First-principles data

We ran DFT-PBEsol on a Zn dopant on a Cu site in Cu2GaAlS4 in #121 (Zn doping level: 25%) and found that its calculated largest E_g near the Fermi energy is 0.564 eV and its calculated gap between the highest occupied and lowest unoccupied levels is 0.000 eV.

When the (110) surface of ScRuIn in I4mm (11.8 Å film) is calculated with vdW-DF3-opt1 (remark: doubtful: it includes the strain energy of another functional's geometry), the γ_surf is 1.66 J m⁻².

We ran DFT-r2SCAN on an Ag dopant on an In site in Zr2PdCu3In2 in #115 (1 out of 8) and found that its lattice parameter along the a axis is 4.539 Å, its lattice parameter c is 6.444 Å, its ⟨d_NN⟩ (dopant site, 14-fold coordination) is 2.949 Å and its relative variation of the volume per atom is -0.655 %.

We ran r²SCAN+SOC on Bi substituting for Sn (6-fold site) in YV6Sn6 in P6/mmm (1 in 18) and found that its substitution energy E_sub is 0.86 eV.

We ran DFT-HSE06 on the (100) TbNi2B2C surface in #139 (3.5 Å slab) and found that its average DOS within approximately ±0.2 eV of the Fermi level is 0.231 states/eV per atom, its near-E_F spin polarization is 19.66 % and its largest local spin magnetic moment μ_spin is 5.968 μ_B.

We ran DFT-r2SCAN on SrCoN2 in #64 and found that its mass density is 5.228 g/cm^3, its mean nearest-neighbour distance is 1.952 Å, its lattice parameter along the a axis is 5.504 Å, its b-axis lattice constant is 11.01 Å, its lattice parameter c is 7.319 Å and its average nearest-neighbor distance around Co (CN = 4) is 1.796 Å.

When Ge substituting for Sn (site 2 of 4) in Sn2S3Te in Pm (1 in 8) is calculated with HSE06+D3(BJ), the substitution energy E_sub is 1.02 eV.

We ran GAM on UReO6 in P4/mmm and found that its average DOS within approximately ±0.4 eV of the Fermi level is 0.931 states/eV per atom and its formation energy referenced to the Pm-3m phases of UO3 and ReO3 is 118.8 meV atom⁻¹.

We ran DFT (LDA) on a (010)-oriented slab of SiS2 (~12 Å thick, outermost S replaced by O) and found that its ionization potential is 6.84 eV.

We ran DFT-HSE06 on InGaTe3 in #5 and found that its calculated minimum direct band gap is 1.140 eV.

We ran vdW-DF on an ultrathin sheet of Zr3S2Se4 in #12 (2 monolayers) and found that its E_vac − E_CBM is 5.19 eV.

We ran DFT-PBEsol on a neutral La vacancy in La3Y5S8 in R-3m (32-atom cell, from the pure elements) and found that its defect formation enthalpy ΔH_f is 2.05 eV.